Calculated properties

We ran r²SCAN+rVV10 on P6_3/mmc Zr(0001) on top of Fm-3m BaF2(111) and found that its shortest distance across is 2.24 Å and its interface dipole is 2.72 eV.

When Fm-3m Ni(100) on top of F-43m AlP(100) is calculated with r²SCAN+rVV10, the shortest distance across is 2.15 Å and the interface dipole is -1.34 eV.

We ran r²SCAN+rVV10 on Cmcm CaSO4(010) on C2/c BiVO4(010) and found that its work of separation is 0.654 J/m², its shortest distance across is 2.50 Å and its interface dipole is -0.156 eV.

We ran r²SCAN with HSE06 band edges on a BiTi gate on amorphous HfO2 (remark: a learned potential made the glass; doubtful) and found that its hole barrier is 4.16 eV.

When Co(0001) on WO3(001) (monoclinic tungsten trioxide structure) is calculated with r²SCAN+rVV10, the spacing is 1.40 Å.

When Fm-3m Au(100) on top of Immm Na2PtO2(010), fit 2 is calculated with r²SCAN+rVV10 (remark: this method failed a lab check: work of separation), the work of separation is 1.25 J/m².

When Pm-3m BaNbO3(110) on top of I-42d CuAlSe2(101) is calculated with r²SCAN+rVV10 with HSE06 band edges (remark: this method failed a lab check: a barrier's change between two metals on one substrate), the electron barrier is 0.839 eV and the hole barrier is 1.47 eV.

When Cmcm La3TaO7(110) on F-43m BeTe(111)B, fit 2 is calculated with r²SCAN+rVV10, the work of separation is 1.97 J/m², the shortest distance across is 1.48 Å and the interface dipole is -3.24 eV.

When Fm-3m Au(110) on top of P-4m2 Si3Ge(112) [diamond structure (110)], fit 3 is calculated with r²SCAN+rVV10, the shortest distance across is 2.34 Å and the interface dipole is 0.0323 eV.

We ran r²SCAN+rVV10 on Im-3m Na(110) on top of P3_121 IrGe4(10-11) and found that its work of separation is 1.38 J/m², its shortest distance across is 2.82 Å and its contact potential is -1.68 eV.

We ran r²SCAN+rVV10 on Pm-3m NdZn(100) on I-42m Zr3GeO8(001) and found that its shortest distance across is 2.37 Å and its interface dipole is -0.309 eV.

When P2/c InNbO4(010) on top of Fm-3m LiCl(100) is calculated with r²SCAN+rVV10, the work of separation is 0.997 J/m², the shortest distance across is 1.95 Å and the interface dipole is 0.386 eV.

When the Al0.25Ga0.75N/Al0.0625Ga0.9375N interface, strained to GaN (10−10) is calculated with HSE06 + spin-orbit coupling (remark: this method failed a lab check: barrier for holes), the hole barrier from the first layer into the second is -0.118 eV.

When an Immm K2PtS2(011)/Fd-3m Si(111) stack, fit 2 is calculated with r²SCAN+rVV10 with HSE06 band edges, the valence offset (film less substrate) is -1.51 eV and the conduction offset (film less substrate) is -0.223 eV.

We ran r²SCAN+rVV10 on a Sb2Te2Se/MoTe2 van der Waals heterostructure and found that its binding energy is 16.4 meV/Å², its spacing is 3.72 Å and its interface dipole is 0.0346 eV.

We ran r²SCAN+rVV10 on R-3m Bi2Te3(0001) on top of R-3m YOF(0001) and found that its work of separation is 0.231 J/m², its shortest distance across is 3.20 Å and its interface dipole is -0.0390 eV.